| Crystal | Symmetry | Method | Result |
|---|---|---|---|
| Rb2Pu2SnSe6 | C2/m | r2SCAN+rVV10 | unsigned on-site spin magnetic moment (Pu, w/ SOC) 4.61 μ_B; total spin mag. moment incl. SO coupling 9.72 μB per formula unit |
| Rb2PoTe3O12 | #166 | r2SCAN | enthalpy of formation -1.30 eV per atom |
| Y5As4S | #87 | r2SCAN | theoretical band gap E_g 0.00 eV |
| MnInCrO4 | Imma | r2SCAN+U shifted to the HSE06 gap | refractive index for 589 nm light polarised parallel to the a-axis 2.09; b-axis refractive index at 589 nm 2.08; RI at 589 nm (along c) 2.08 |
| TaCoIr | #194 | r2SCAN | unsigned on-site spin magnetic moment (Co, w/ SOC) 0.98 μ_B |
| NaCuF4 | #14 | r2SCAN | m*_h,∥c 2.3 m_e; hole mass along the b-axis 5.2 m_e; hole effective mass perpendicular to the bc plane 12 m_e |
| Na2SrOsO5 | #71 | r2SCAN | density of states effective mass for electrons 1.4 m_e; N_c at 300 K 4.1e+19 cm^-3; energy offset of the next same-spin conduction band 0.75 eV; valence-band hole effective mass 4.3 m_e; hole DOS effective mass 6.4 m_e; N_v at 300 K 4.1e+20 cm^-3 |
| Zr3Mn2Pd | #123 | r2SCAN | mean Zr Bader volume 16.8 Å³; mean Mn Bader volume 20.1 Å³; mean Pd Bader volume 22.2 Å³ |